First-principles data

YSi3 (#139) / DFT (r2SCAN) / E_f -0.32 eV/atom
(10-10) Al9Fe2Ba surface (#191) / DFT (r2SCAN) / surface energy σ 1.27 J/m^2
glaserite-type V2ScK3O8 / DFT (PBEsol) / E_f -2.61 eV/atom
wolframite-type MoMnO4 / Slack's formula on r2SCAN+U's elastic constants / Slack-model lattice thermal conductivity κL at 300 K 2.1 W/m·K
Na6CdCl8 (Fm-3m) / Boltzmann equation in the hybrid HSE06 / mean relative phonon linewidth at 300 K (BTE, HSE06) 6.64 %
CaTi2O4 (Cmcm) / r2SCAN+U / G 98 GPa / elastic modulus 247 GPa
CrP2O7 (#14), temperature: 300 / r2SCAN+U (remark: without scattering by spins) / orientation-averaged κph at 300 K with all elements monoisotopic (Boltzmann transport, r2SCAN with a Hubbard U correction) 4.16 W/m·K
GaCdAgTe3 (#122) / DFT (r2SCAN) / ρ 5.79 g/cm3 / E_hull (compound itself excluded from the hull) 10 meV atom⁻¹ / cohesive energy (E_coh) 2.67 eV/atom
TiBa4O6 (#167) / DFT (r2SCAN) / max. principal κL (300 K, BTE, r2SCAN) 2.39 W/m·K
(302) Dy2SrO4 surface (#62) / DFT (r2SCAN) / surface energy σ 1.26 J/m^2
kagome-staircase V2Mn3O8, gap: own, wavelength: 496, thickness: 200 / r2SCAN+U with independent particles and r2SCAN+U's gap / polarization anisotropy of the absorption onset 0.14 eV / abs. coeff. (496 nm) 13.88 per μm / theoretical maximum solar cell efficiency for a film 200 nm thick 17.8 % / IPA optical dielectric constant 5.69
Ga2Ir3Sr (#191) / DFT (r2SCAN) / plasma frequency anisotropy ωp,mid/ωp,max along the principal axes 0.49 / solar absorptance of a flat surface 32 % / daylight transmittance at a film thickness of 10 nm 35 % / localized surface plasmon resonance quality factor −ε1/ε2 at 633 nm 1.10 / power reflection coefficient at 633 nm 72 % / reflectance contrast between polarisations at 633 nm 12 points
W4Ni2C (Fd-3m) / DFT (r2SCAN) / vF (rms) 3.42 10⁵ m/s / a-axis plasma frequency 3.58 eV / b-axis plasma frequency 3.58 eV / plasma energy along the c direction 3.58 eV
(112) Sn4Ni3 surface (#12), spin polarization neglected / DFT (r2SCAN) / WF 4.43 eV
InPd5P (#123) / DFT (r2SCAN) / ρ 10.37 g/cm3 / E_hull (compound itself excluded from the hull) -65 meV atom⁻¹ / cohesive energy (E_coh) 4.36 eV/atom / density of states at the Fermi level 0.15 per eV per atom
Ru6NbSc5 (#71) / DFT (r2SCAN) / ρ 7.91 g/cm3 / E_hull (compound itself excluded from the hull) -4 meV atom⁻¹ / cohesive energy (E_coh) 5.96 eV/atom / density of states at the Fermi level 0.56 per eV per atom
V7Li4O12 (#12) / HSE06, on the structure from r2SCAN+U, of the electrons alone, at long wavelengths / refraction index 2.198 / refractive index anisotropy (Δn) 0.370
TiTe5 (Cmcm) / HSE06 with spin-orbit coupling / E_inv (HSE06, negative for inverted bands) -0.30 eV / HSE06+SOC band gap 0.00 eV / topological gap (HSE06) 0.00 eV
Cd2GeTe4 (#82) / r2SCAN with independent particles and HSE06's gap, at long wavelengths / IPA birefringence Δn(0) in the static limit 0.040 / independent-particle refractive index in the long-wavelength limit 3.12
Gd7Ni2Te2 (Imm2), (011) surface / DFT (r2SCAN) / surface energy σ 0.72 J/m^2
AgClF (#15) / hybrid DFT (HSE06) / max. atomic moment 0.44 μ_B / magnetic polarization J 0.00 T
Bi4Ti3Ca (#69) / DFT (r2SCAN) / mean atomic volume 24.4 Å3/atom
Y2NaTe3 (#71) / DFT (r2SCAN) / mean atomic volume 30.2 Å3/atom
Ta4Au2O11 (#9), gap: HSE06, wavelength: 2000, pitch: 900, height: 1000 / r2SCAN with the gap of HSE06, with independent particles / n (film, λ = 2000 nm) 2.36 / extinction coefficient κ of the film at a wavelength of 2000 nm 0.00